DFT results

With TASK, we obtain for C on Si's site with added H near the interface of SiO2 on the polar faces of 4H-SiC (0.8 Å into the 4H-SiC from interface 1, the Si face, (0001), of 4H-SiC against SiO2) (remark: one site in one model; the passivant doesn't stay bonded at the defect; the same calculation in HSE06 missed its lab check) a +1/0 trap level above the valence band edge of 4H-SiC of 0.99 eV and a 0/-1 trap level above the valence band edge of 4H-SiC of 1.33 eV.